{"compound": "Ti2CuPd5", "space_group": "I4/mmm", "method": "EAM (force field)", "lowest zone-center optical phonon frequency (negative if imaginary) [cm⁻¹]": 54.48}
{"compound": "Hg2Te2Se3S", "space_group": "No. 8", "system": "under biaxial strain of +1.5% in the (001) plane", "method": "r²SCAN+D3(BJ)", "lowest zone-center optical phonon frequency (negative if imaginary) [cm⁻¹]": -59.31}
{"compound": "Ca2AlNbO6", "space_group": "No. 87", "method": "Hartree-Fock", "lowest zone-center optical phonon frequency (negative if imaginary) [cm⁻¹]": -96.88}
{"compound": "Al3N2As", "space_group": "P3m1", "system": "on the lattice of Al3N2P", "method": "SevenNet-l3i5 (machine-learned potential)", "lowest zone-center optical phonon frequency (negative if imaginary) [cm⁻¹]": 40.50}
{"compound": "MgZnGeS4", "space_group": "No. 82", "method": "PET-OMat-S+D3(BJ) (machine-learned potential)", "lowest zone-center optical phonon frequency (negative if imaginary) [cm⁻¹]": 101.2}
{"compound": "SnCdS2", "space_group": "P3m1", "system": "on the lattice of SnHgS2", "method": "DFT (LDA)", "remark": "doubtful: it relaxed to a cell whose proportions differ from the given one's by over 8%", "lowest zone-center optical phonon frequency (negative if imaginary) [cm⁻¹]": 25.98}
{"compound": "PdTe2", "space_group": "P-3m1", "system": "+2% uniaxial strain along [11-20], other dimensions held", "method": "DFT (r2SCAN)", "lowest zone-center optical phonon frequency (negative if imaginary) [cm⁻¹]": 72.20}
{"compound": "Zn5S2Se2Te", "space_group": "No. 160", "system": "under biaxial strain of +3% in the (10-10) plane", "method": "Stillinger-Weber (force field)", "lowest zone-center optical phonon frequency (negative if imaginary) [cm⁻¹]": 45.57}